Simulation summary

Within r2SCAN+rVV10 with HSE06 band edges, tetragonal ZrO2(100) on ZnSnF6(01-12) is found to have a valence-band offset (film minus the substrate) of 4.68 eV and a conduction-band offset (film minus the substrate) of 4.05 eV.

Within hybrid DFT (HSE06), CuAlTe2(001) on cubic CdS(100), fit 2 (remark: not checked against measurements) is found to have a valence-band offset (film minus the substrate) of 1.77 eV and a conduction-band offset (film minus the substrate) of 1.77 eV.

Within r2SCAN+rVV10 with HSE06 band edges, Ge(110) on AlGaAs2(100) [zincblende (110)], fit 3 (remark: this method missed its lab check) is found to have a valence-band offset (film minus the substrate) of 0.93 eV and a conduction-band offset (film minus the substrate) of -0.14 eV.

rhombohedral LaAlO3(10-14) on BaSrTi2O6(100) [perovskite (110)] was studied in r2SCAN+rVV10 with HSE06 band edges, where its valence-band offset (film minus the substrate) equals -0.18 eV and its conduction-band offset (film minus the substrate) equals 1.76 eV.